NaBrO3 (P213); PBE+D3; sound velocity, longitudinal 4.05 km s⁻¹; transverse sound velocity 2.33 km s⁻¹; Debye temperature (ΘD) 311 K; vs lab value: longitudinal speed of sound 4 km/s (298 K), transverse speed of sound 2.236 km/s (cubic, single crystal, 300 K, Hill average of single-crystal constants, adiabatic, ultrasonic pulse), Debye temperature 247 K
LiCa3OsO6 (R-3c); MS2; sound velocity, longitudinal 6.12 km s⁻¹; transverse sound velocity 3.45 km s⁻¹; Debye temperature (ΘD) 498 K
PbFCl-type barium chloride fluoride; GGA-PBEsol; sound velocity, longitudinal 4.00 km s⁻¹; transverse sound velocity 2.09 km s⁻¹; Debye temperature (ΘD) 246 K
chalcopyrite copper gallium selenide; PBE+D3; sound velocity, longitudinal 4.39 km s⁻¹; transverse sound velocity 2.30 km s⁻¹; Debye temperature (ΘD) 271 K; vs lab value: Debye temperature 275 K (chalcopyrite)